DFT results

When a Si atom (bonded to 1 Cl at 2.06 Å and 3 Si at 2.34 to 2.39 Å; bonded to the added Cl; 1.4 Å into the Si from the interface) at a Si dangling bond (backed by three Si) with added Cl (charge 0; 0.4 Å into the Si from the interface) in a stack of SiO₂/Si(001) system with nitrogen incorporation is calculated with HSE06 ΔSCF (remark: atoms' shifts narrowly missed their lab check; one small model of the interface; the frozen core made Si's shifts 12% too large in test molecules), the Si 2p binding energy shift with respect to the average in the interior of defect-free silicon is 0.87 eV.
When a Si atom (bonded to 3 O at 1.66 to 1.71 Å and 1 Si at 2.48 Å; 1.3 Å from the defect's centre; 5.4 Å into the amorphous SiO2 from the interface) at an O vacancy (charge 0; 5.4 Å into the amorphous SiO2 from the interface) in a stack of SiO₂ on (1-100) 4H-SiC is calculated with HSE06 ΔSCF (remark: atoms' shifts narrowly missed their lab check; one small model of the interface; the frozen core made Si's shifts 12% too large in test molecules; includes this model's interface dipole), the Si 2p core-level shift (CLS) referenced to the average binding energy inside the 4H-SiC with the defect absent is 2.48 eV.
When S on C's site next to interstitial H in 4H-SiC (P63mc) (4H polytype, charge +1, on the C site with 4 Si at 1.89 Å, atom: Si with 1 H at 1.50 Å, 3 C at 1.86 Å and 1 S at 2.34 Å, 1.5 Å from the defect) is calculated with HSE06 ΔSCF on r²SCAN geometries (remark: such values missed their lab check; the frozen core may make Si's shifts 10 to 20% too large), the Si 2p BE shift referenced to the same crystallographic site in the pristine host is 0.13 eV and the Si 2p core-level shift with respect to the site-averaged pristine bulk value is 0.14 eV.
We ran r²SCAN ΔSCF on HSE06 geometries on a Si atom (bonded to 3 O at 1.58 to 1.79 Å and 1 N at 1.74 Å; 1.9 Å from the defect's centre; 1.0 Å into the amorphous SiO2 from the interface at the N face (000-1) of GaN) at an O vacancy (charge +2; 2.7 Å into the amorphous SiO2 from the interface at the N face (000-1) of GaN) in a stack of polar-oriented GaN with SiO₂ overlayers (remark: atoms' shifts narrowly missed their lab check; one small model of the interface; the frozen core made Si's shifts 12% too large in test molecules) and found that its Si 2p core-level shift (CLS) referenced to the same atom in the defect-free cell is 1.67 eV.
When a Si atom (bonded to 4 O at 1.57 to 1.88 Å; 1.7 Å from the defect's centre; 3.8 Å into the amorphous SiO2 from the interface) at an O vacancy (charge +2; 4.6 Å into the amorphous SiO2 from the interface) in a stack of monoclinic HfO2(001) on amorphous SiO2 is calculated with r²SCAN ΔSCF on HSE06 geometries (remark: atoms' shifts narrowly missed their lab check; one small model of the interface; the frozen core made Si's shifts 12% too large in test molecules; not converged with the cell's size), the Si 2p core-level shift (CLS) referenced to the same atom in the defect-free cell is 2.20 eV.
We ran HSE06 ΔSCF on a Si atom (bonded to 3 N at 1.60 to 1.68 Å; 2.1 Å from the defect's centre; 6.6 Å into the amorphous Si3N4 from the interface) at an N vacancy (charge 0; spin moment 1 μB; 6.2 Å into the amorphous Si3N4 from the interface) in a stack of SiO₂ with an underlying Si₃N₄ layer (remark: atoms' shifts narrowly missed their lab check; one small model of the interface; the mean of any spin-split line; the frozen core made Si's shifts 12% too large in test molecules) and found that its Si 2p core-level shift (CLS) referenced to the same atom in the defect-free cell is -0.45 eV.
When a Si atom (bonded to 1 H at 1.50 Å and 4 O at 1.68 to 1.76 Å; bonded to the added H; 3.3 Å into the amorphous SiO2 from the interface) at interstitial H (charge -1; 4.5 Å into the amorphous SiO2 from the interface) in a stack of SiO₂/Si₀.₇₅Ge₀.₂₅(001) strained to Si is calculated with PBEsol ΔSCF on HSE06 geometries (remark: atoms' shifts narrowly missed their lab check; one small model of the interface; the alloy is an ordered stand-in; the frozen core made Si's shifts 12% too large in test molecules), the Si 2p core-level shift (CLS) referenced to the same atom in the defect-free cell is -1.99 eV, the initial-state contribution to the Si 2p core-level shift relative to the same atom without the defect is -1.76 eV and the Si 2p chemical shift due to final-state effects, relative to the same atom in the defect-free system is -0.23 eV.
We ran HSE06 ΔSCF on a Si atom (bonded to 3 O at 1.64 to 1.66 Å and 1 Si at 2.48 Å; 1.3 Å from the defect's centre; 4.2 Å into the amorphous Si4O5N2 from the interface) at an O vacancy (charge 0; 4.2 Å into the amorphous Si4O5N2 from the interface) in a stack of Si₄O₅N₂/Si(001) stack (remark: atoms' shifts narrowly missed their lab check; one small model of the interface; the frozen core made Si's shifts 12% too large in test molecules) and found that its Si 2p core-level shift (CLS) referenced to the same atom in the defect-free cell is -0.58 eV.
When a Si atom (bonded to 2 Si at 2.35 to 2.48 Å and 1 Ge at 2.40 Å; 2.1 Å from the defect's centre; 6.3 Å into the Si0.5Ge0.5 from the interface) at a Ge vacancy (charge 0; 4.9 Å into the Si0.5Ge0.5 from the interface) in a stack of pseudomorphic Si₀.₅Ge₀.₅/Si(001) is calculated with r²SCAN ΔSCF on HSE06 geometries (remark: atoms' shifts narrowly missed their lab check; one small model of the interface; the frozen core made Si's shifts 12% too large in test molecules), the Si 2p BE shift (reference: mean line position inside defect-free Si₀.₅Ge₀.₅) is -0.08 eV.